Task: estimate the rev-vdW-DF2 result for enol Hhfac adsorbed on bare Cu(100) (molecular adsorbate, areal density 0.99 nm⁻²) (remark: the same calculation in r2SCAN+rVV10 missed its lab check).
Answer: adsorption energy (negative if bound) -0.96 eV

Task: estimate the LAK on r²SCAN geometries result for an O atom (bonded to 1 In and 3 Ga; 3.35 Å from the defect) at an O vacancy (charge 0; the missing O was bonded to 1 In and 2 Ga; nearest metals Ga at 1.8 Å, In at 1.8 Å, Ga at 2.6 Å, Ga at 3.3 Å and Ga at 3.3 Å) in amorphous mixed oxide of indium, gallium and zinc in the atomic proportions 1:4:1 (remark: such values missed their lab check; a learned potential made the glass).
Answer: quadrupole coupling C_Q of ¹⁷O 2.45 MHz

Task: estimate the LAK on r²SCAN geometries result for an In atom (neighbours O at 2.09, 2.15, 2.17, 2.17 and 2.20 Å; nearest metal Ga at 2.93 Å; 2.76 Å from the defect) at an O vacancy with one H 2.5 Å away (charge 0; as H on metal; the missing O was bonded to 2 In and 2 Zn; the metals nearest to the vacant site are In at 2.3 Å, Zn at 2.4 Å, Zn at 2.4 Å, In at 2.8 Å and Zn at 2.9 Å) in amorphous InGaZnO4 (remark: a learned potential made the glass; it may ionize in a larger cell; this form is never the stable one in HSE06).
Answer: net s spin on the atom (in its PAW sphere) 0.007 electrons, net p spin on the atom (in its PAW sphere) 0.002 electrons and net d spin on the atom (in its PAW sphere) 0.000 electrons

Task: estimate the r²SCAN molecular dynamics result for the recoil ejection of F from the surface of initially bare TiN(100) surface with N replaced by 3 F (1.4 per nm²) (PKA: F with 5 F–Ti bonds to the surface, depth from topmost atom: 2.01 Å, E_PKA = 9.946 eV, direction: outward normal, cell: 0.71 nm², temperature: 0 K, one trajectory).
Answer: gain in potential energy (at 50.36 fs) 5.59 eV, gain in potential energy (at 60.09 fs) 6.66 eV and gain in potential energy (at 72.62 fs) 7.28 eV

Q: What does LAK on r²SCAN+rVV10 geometries give for P-substituted 2H-WSe2 (P63/mmc, 1% of Se replaced, N_P = 3.2×10²⁰ cm⁻³) (bulk layered structure, periodically repeated neutral impurities, r2SCAN+rVV10 lattice of the pure host, spin-orbit coupling not included) (remark: not checked against measurements; the sampled k-points may miss some valleys)?
A: The Fermi level below the valence band edge is 0.167 eV and the Fermi level below the conduction band edge is 1.318 eV.

Task: estimate the RPBE//r²SCAN+rVV10 result for the reaction MoCl4* → MoCl3* + Cl* (further dissociation; following MoCl5 → MoCl4* + Cl*; the grafted Mo is bonded to four Ir of the surface) on bare Ir(111) facet (1.02 nm² surface cell) (remark: not checked against measurements).
Answer: reaction energy 0.08 eV

Task: estimate the r²SCAN ΔSCF on r²SCAN+rVV10 geometries result for a surface Hf atom (bonded to 3 O and 4 F, and to F of the adsorbate; 2.1 Å below the adsorbate-free surface's top heavy atom) beside intact adsorbed BF3 on fluorinated monoclinic HfO2(-111), with 18.3 F per nm² (coverage 0.76 per nm²) (remark: its lab check passed, but had no case like this; the surface is metastable, as it has a lower form; its calibration, in a metal, may not carry over; a bond of the surface opens; less sure for a transition metal in a compound).
Answer: core-level Hf 4f7/2 binding energy (from the vacuum level of the adsorbate-free surface, calibrated to one measured line) 24.91 eV

Q: What does HISS give for N_O point defect close to the interface of amorphous Al2O3 on amorphous InGa3Zn2O8 (0.2 Å into the amorphous InGa3Zn2O8 from interface 1, at a site bonded to 1 Al + 1 Ga + 1 Zn, Fermi level at the VBM of amorphous InGa3Zn2O8, against N2 molecules and O2 molecules) (remark: one site in one model; a nearby site is lower; a lower state of another sort isn't counted; includes a wider rearrangement of the stack; not converged with the cell's size; an unsure charge correction; its depth differs with its charge; not checked against measurements)?
A: The formation energy (charge +5) is -5.85 eV.

Task: estimate the r²SCAN+rVV10 result for a single In atom adsorbed on clean AlN(10-10) (remark: this method missed its lab check on metal adatoms).
Answer: adsorption energy from the free atom (negative if bound) -2.193 eV

Task: estimate the HSE06 ΔSCF on r²SCAN+rVV10 geometries result for a C atom (in a molecule with no bond to the surface; bonded to H, 2 C and Pt; one of 4 alike) of intact adsorbed Pt(MeCp)Me3 on hydroxylated α-Al2O3(0001) surface with 15.3 bridging OH groups per nm² (θ = 0.73 nm⁻²) (remark: not checked against measurements).
Answer: core-level C 1s binding-energy shift (relative to C bonded to H, 2 C and Pt in gaseous Pt(MeCp)Me3, a mean over 4 such atoms) -0.82 eV

Q: What does DFT-r2SCAN give for the Zn(i) defect in ordered In0.25Al0.75P (space group P-43m) (atomically ordered alloy)?
A: The distance from the Zn atom to its nearest neighbour, P (charge +2) is 2.35 Å and the distance from the Zn atom to its nearest neighbour, Al (charge 0) is 2.52 Å.

Q: What does RPBE on r²SCAN geometries give for the Nb(Mo) defect in Mo3Al (space group Pm-3n) (remark: not checked against measurements)?
A: The solution energy (against bulk Nb and bulk Mo) is -0.15 eV.

Q: What does transition-state theory on RPBE//r²SCAN+rVV10 give for the reaction H* + H* → H2(g) (recombinative desorption) at two top atoms that face each other across a trough (In-H and As-H) on otherwise clean InAs(110) (1.57 nm² cell) (remark: r2SCAN+rVV10 missed its lab check on barriers)?
A: The log10 of the rate constant of crossing the barrier in s⁻¹ (400 °C) is 9.4, the log10 of the rate constant of crossing the barrier in s⁻¹ (550 °C) is 10.0 and the log10 of the rate constant of crossing the barrier in s⁻¹ (700 °C) is 10.5.

Task: estimate the TASK on r²SCAN+rVV10 geometries result for a ferroelectric o-phase (Pca21) HfO2 (001) layer between two grounded Ti-terminated TiN (111) contacts (8 cation planes thick, rock-salt TiN strained to fit the film, abrupt single-domain model, polarization counted from cubic fluorite, with 1/2 O added for each outermost cation at its top interface, polarized toward the top interface) (remark: not checked against measurements).
Answer: shift of the top interface's electron barrier from the stoichiometric interface's -0.50 eV

Q: What does HSE06 (relaxed in HSE06) + transition-state theory with r²SCAN prefactors give for amorphous indium tungsten oxide (In:W = 5:1 in atomic ratio) with interstitial hydrogen (structure 2, 165 atoms per cell) (remark: a learned potential made the glass; the activation energy is too high, to judge by measurements on In-Ga-Zn oxides)?
A: The log10 of the defect's diffusivity in cm²/s (charge +1, at 100 °C) is -23.4, the log10 of the defect's diffusivity in cm²/s (charge +1, at 200 °C) is -18.6, the log10 of the defect's diffusivity in cm²/s (charge +1, at 300 °C) is -15.5 and the log10 of the defect's diffusivity in cm²/s (charge +1, at 400 °C) is -13.3.

Task: estimate the RPBE//r²SCAN+rVV10 result for the removal of one surface atom as SiH(g) on hexagonal 4H-SiC(11-20), initially bare, with H adsorbed at 7.5 per nm² (1.07 nm² surface cell) (remark: not checked against measurements; an upper bound).
Answer: removal energy (at the easiest site found, with any ligands taken from the surface) 7.09 eV